{"compound": "In3Bi", "space_group": "Fm-3m", "method": "PBE+D3(BJ)", "density of states within about 0.2 eV of the Fermi energy [states/eV per atom]": 0.548}
{"compound": "W6RhPt", "space_group": "P4/mmm", "system": "+2% biaxial (001) strain at constant perpendicular cell length", "method": "LDA", "density of states within about 0.2 eV of the Fermi energy [states/eV per atom]": 0.950}
{"compound": "InBSb2", "space_group": "P-4m2", "system": "+3% biaxial strain in the (100) plane", "method": "GGA-PBE", "density of states within about 0.2 eV of the Fermi energy [states/eV per atom]": 0.262, "⟨vF⟩ [10⁵ m/s]": 5.627}
{"compound": "SrPdGa3", "space_group": "Cmcm", "system": "ε_[100] = +3%, uniaxial", "method": "WC", "density of states within about 0.2 eV of the Fermi energy [states/eV per atom]": 0.303}
{"compound": "SrCaCu2Se4", "space_group": "P4/mmm", "system": "-2.25% biaxial (100) strain at constant perpendicular cell length", "method": "GGA-PBE", "density of states within about 0.2 eV of the Fermi energy [states/eV per atom]": 0.314, "energy relative to the unstrained structure [meV atom⁻¹]": 7.710, "average of the two in-plane principal stresses (tension taken as positive) [GPa]": -2.332}
{"compound": "Ta2NbW2C5", "space_group": "C2/m", "system": "-1.5% uniaxial strain along [001]", "method": "GGA-PBEsol", "density of states within about 0.2 eV of the Fermi energy [states/eV per atom]": 0.388, "energy relative to the unstrained structure [meV atom⁻¹]": 3.399, "tension-positive uniaxial stress [GPa]": -6.416}
{"compound": "Lu2AsN2", "space_group": "I4/mmm", "system": "P = 2 GPa", "method": "GGA-PBEsol", "remark": "doubtful", "density of states within about 0.2 eV of the Fermi energy [states/eV per atom]": 0.414}
{"compound": "LaIr3Si2", "space_group": "P6/mmm", "system": "P = 5 GPa", "method": "r²SCAN", "density of states within about 0.2 eV of the Fermi energy [states/eV per atom]": 0.232}